crystal, case, method, remark, result
Si₂₈B₆P₄O₇₅ model of BPSG with three B and two P for every 14 Si, over 5 realizations of a 113-atom cell, rev-vdW-DF2 on r²SCAN+rVV10 geometries, the glass is a bond-switching model, "theoretical median separation of the highest occupied and lowest unoccupied states at Γ, including tail states 5.02 eV"
"freestanding ZrO₂ membrane with (-111) faces and 5 cation layers, derived from the monoclinic P21/c polymorph", "pristine surfaces, 2D lattice optimized, areas of the initial as-cut cell", r²SCAN+rVV10, not checked against measurements, "d_1,2 (cation layers numbered from the surface, mean of both surfaces) 3.192 Å; d_2,3 (cation layers numbered from the surface, mean of both surfaces) 3.184 Å"
surface reaction CH₃C(C)CH₂* + O* ⟶ CH₃C(C)CH* + OH* on the Ru(0001) slab, -, rev-vdW-DF2, this method missed its lab check, transition-state energy relative to the separately adsorbed reactants 1.47 eV
pristine iridium (111) substrate, "C atom (in C6H18N3Si; bonded to 3 H and N; C-N 1.45 Å) of reacted SiH(NMe2)3 (split into C6H18N3Si (on Ir) and H (on Ir)), surface coverage 0.98 nm⁻²", r²SCAN on r²SCAN+rVV10 geometries, other products may be lower; the hole is probably overscreened in this small cell, "Bader charge of C with the core hole (hole charge included) -0.74 e; screening electrons gained by the adsorbate with the core hole (Bader count, which overstates charge transfer) 0.53"
beta-silicon nitride, "(O_N–Mg_Si) defect complex, charge 0, spin 1/2, on the N site with 3 Si at a mean 1.74 Å, about C1 symmetry, nucleus: Si with 4 N at 1.72 to 1.74 Å, 1.74 Å from the atom with the most spin, the higher in isotropic coupling's size of 2 such", DD-PBE0 on HSE06 geometries, the isotropic part lacks core polarization, isotropic HFCC of ²⁹Si 28.6 MHz; silicon-29 dipolar hyperfine coupling constant (A∥ − A_iso)/2 0.25 MHz
BCl* dissociation to B* and Cl* on the Mo(111) surface, -, harmonic transition-state theory on RPBE//rev-vdW-DF2, the saddle has no imaginary mode on a rigid slab; the saddle is mainly another motion than the bond's breaking, "log₁₀ of the forward rate constant k_f (s⁻¹) at 200 °C 12.0; log₁₀ of the forward rate constant k_f (s⁻¹) at 300 °C 12.0; log₁₀ of the forward rate constant k_f (s⁻¹) at 400 °C 12.1; log10 of the reverse rate constant in s⁻¹ at 300 °C, per site at unit coverages 4.5"
the reaction C2H6* → 2 CH3* on Ru/Si-terminated CsCl-type RuSi(110), -, optB88-vdW//rev-vdW-DF2, the same calculation in rev-vdW-DF2 missed its lab check, "activation energy from the adsorbed reactant 2.65 eV; apparent activation barrier, referenced to the gas-phase reactant 2.36 eV"
the product complex of the gas-phase ligand exchange WCl5 + SiH(CH3)3 → WHCl4 + SiCl(CH3)3, doublet, r²SCAN-D4//ωB97X-D3(BJ), not checked against measurements; strong spin-orbit coupling is left out, ΔH(298 K) relative to separated reactants -49.5 kJ mol⁻¹